First-principles data

PbGeSi4N8 (space group I-4); BEEF-vdW; electron effective mass m*: 0.39 m₀